α-Zr (P63/mmc), (11-20) surface plane, 6.4 Å film by r2SCAN+rVV10 (remark: doubtful: it includes the strain energy of another functional's geometry) => surface energy γ 1.97 J/m^2; vs lab value: Zr (α (hcp), P63/mmc): mean surface energy 1.9 J/m²
LaCuOTe (P4/nmm), (100) surface plane, 8.4 Å film by GGA-PBE => conduction band minimum below the vacuum level 1.97 eV
ThCr2Si2-type BaPd2As2 (I4/mmm), neutral Pd vacancy, 25-atom cell by r²SCAN => density of states N(E) averaged over approximately EF ± 0.4 eV 0.477 states/eV per atom
RbO3Cl (R3m), (11-20) surface, 9.1 Å film by GGA-PBEsol => ionisation energy 6.46 eV
NbAs2 (C2/m), (100) surface plane, 12.2 Å film by GGA-PBEsol => mean nearest-neighbour (NN) spacing 2.608 Å, separation of the film's two opposite outermost atomic planes 10.47 Å, shortest interatomic distance 2.532 Å
ScIn3O6 (R3), In-site Cd (site 2 of 3), 16.7% Cd by GGA-PBEsol => total spin moment per cell 0.997 Bohr magnetons, highest spin moment of any atom 0.144 Bohr magnetons
In3GaTe2Se2 (P3m1) by HSE (remark: doubtful: the step to a band edge, which was taken from another method's bands, may not hold here) => calculated widest band gap in the vicinity of the Fermi level 0.551 eV, calculated occupied-unoccupied gap 0.551 eV
SrPbCl4, (11-20) film, about 8 Å thick ({110} on the underlying cubic axes) by PBE0@PBE => calculated Eg (direct) 5.545 eV
Sb3GaSeS3Te2, isolated sheet by BLYP (remark: doubtful) => conduction band minimum below the vacuum level 4.22 eV
B2AsN (Cm) by AM05 => mean electronic dielectric constant ε∞ 8.446, polarization-averaged long-wavelength refractive index 2.906
PdTiMoS6 (Cm) by PBE+D3(BJ) => lattice parameter a 11.38 Å, cell parameter along the b axis 3.148 Å, c-axis length 9.624 Å, calculated density 4.659 g cm⁻³, mean nearest-neighbour (NN) spacing 2.378 Å, cell angle beta (conventional cell) 113.8 deg
Y2Sc2AlN5 (Cm) by GGA-PBE => G_VRH 98.03 GPa, E_VRH 245.6 GPa, Voigt-Reuss-Hill Poisson ratio ν_VRH 0.253